Calculated properties

Compound  Space group  Theory  Result
Zn3AsP  P21/m, no. 11  r2SCAN  EFG tensor eigenvalue Vzz for As -6.04 ×10²¹ V/m²; (Vxx − Vyy)/Vzz at the As site 0.42; size of the As NMR quadrupolar coupling CQ 45.4 MHz; highest nuclear quadrupole resonance frequency of arsenic 23.4 MHz; EFG tensor eigenvalue Vzz for P -2.06 ×10²¹ V/m²; (Vxx − Vyy)/Vzz at the P site 0.76
CrBi3O7  C2221, no. 20  r2SCAN+U  EFG tensor eigenvalue Vzz for Cr 1.44 ×10²¹ V/m²; (Vxx − Vyy)/Vzz at the Cr site 0.41; size of the Cr NMR quadrupolar coupling CQ 5.24 MHz; highest nuclear quadrupole resonance frequency of chromium 2.69 MHz
ZrSc2Rb2S6  C2/m, no. 12  r2SCAN+rVV10  EFG tensor eigenvalue Vzz for Rb -7.26 ×10²¹ V/m²; (Vxx − Vyy)/Vzz at the Rb site 0.02; size of the Rb NMR quadrupolar coupling CQ 23.4 MHz; highest nuclear quadrupole resonance frequency of rubidium 11.7 MHz; EFG tensor eigenvalue Vzz for Sc 0.121 ×10²¹ V/m²; (Vxx − Vyy)/Vzz at the Sc site 0.58
BaZn2As2  Fddd  r2SCAN+rVV10  EFG tensor eigenvalue Vzz for Ba 4.96 ×10²¹ V/m²; (Vxx − Vyy)/Vzz at the Ba site 0.53; size of the Ba NMR quadrupolar coupling CQ 28.3 MHz; highest nuclear quadrupole resonance frequency of barium 14.8 MHz; EFG tensor eigenvalue Vzz for Zn -0.86 ×10²¹ V/m²; (Vxx − Vyy)/Vzz at the Zn site 0.12